Within ωB97M-V//ωB97X-D3(BJ), the dissociation of gaseous Zr(SiH3)Cl3⁺ into isomerized Zr(SiH3)Cl2⁺ and atomic Cl (remark: not checked against measurements) is found to have an energy change on dissociation at 0 K of 3.22 eV.

An O atom (neighbours Zn at 2.02 Å (which has 4 O), In at 2.11 Å (5 O), In at 2.12 Å (5 O), In at 2.27 Å (5 O); 2.54 Å from the defect) at an O vacancy (charge +2; the missing O was bonded to 3 In; nearest metals In at 2.1 Å, In at 2.2 Å, In at 2.2 Å, Zn at 3.0 Å and In at 3.2 Å) in InGaZnO4 in the amorphous state was studied in DFT-r2SCAN (remark: such values missed their lab check; a learned potential made the glass), where its ¹⁷O quadrupolar coupling constant C_Q equals 2.67 MHz and its quadrupole asymmetry parameter η equals 0.66.

wurtzite AlN with Sr on 8.33% of the cation sites and Ti on 8.33% of the cation sites (stress-free, one quasi-random Al40Sr4Ti4N48 cell) was studied in DFT-PBEsol (remark: the same calculation in r2SCAN+rVV10 missed its lab check), where its high-frequency dielectric constant perpendicular to the c axis equals 5.29 and its ε_∞ parallel to c equals 5.59.

the gas-phase reaction Al(OiPr)3 → Al(OH)(OiPr)2 + propene was studied in transition-state theory on ωB97M(2)//PBE0-D3(BJ) (remark: not checked against measurements), where its log10(k∞/s⁻¹) at 200 °C equals -14.6, its log10(k∞/s⁻¹) at 300 °C equals -9.5 and its log10(k∞/s⁻¹) at 400 °C equals -5.9.

Within ωB97M-V/SMD//B3LYP-D4 with no outer waters, the aqueous conversion of [Cu(C2O4)2]³⁻ (distorted T-shaped, singlet, ligand bound by 3 carboxyl O) to [Cu(C2O4)2]³⁻ (tetrahedral, singlet, ligand bound by 4 carboxyl O) (ligand, in any protonation state: oxalate) (remark: not checked against measurements) is found to have a standard-state Gibbs free energy change (25 °C) of -2.6 kJ/mol.

Al single atom on divacancy-defective freestanding h-BN monolayer (where it lands) was studied in r2SCAN+rVV10, where its q_Bader(Al) equals 2.30 e, its atomic moment of aluminum by Hirshfeld analysis equals 0.20 μ_B, its total magnetization equals 1 μ_B, its nearest-neighbour Al–N distance equals 1.78 angstrom and its nearest-neighbour Al–B distance equals 2.19 angstrom.

the process e⁻ + CF3OO → CF3 + O2⁻ (dissociative attachment, gas phase) (parent molecule: trifluoromethylperoxyl radical) was studied in r2SCAN-D4//ωB97X-D3(BJ) (remark: not checked against measurements), where its thermodynamic threshold (T = 0 K) equals 1.20 eV.

The reaction HfCl4 → HfCl3* + Cl* at a full inhibitor layer of methanethiol (bound by MeSH → CH3S* + ½ H2; 8.1 per nm²), less one molecule per cell, on clean (110) surface of tungsten (1.48 nm² cell, gas at 10 Pa) was studied in transition-state theory on optB88-vdW//r2SCAN+rVV10 (remark: not checked against measurements; a higher saddle may lie on the way; a lower path may exist; an unconfirmed saddle; other bonds change too; the inhibitors move aside, over an unknown barrier; the reference layer relaxed to a lower form; with estimated vibrations), where its decadic logarithm of the rate coefficient in s⁻¹ for reaction out of the adsorbed state at 250 °C equals 11.8 and its log10 of the gross forward rate per site in s⁻¹ at 250 °C, not corrected for the reverse reaction equals 3.4.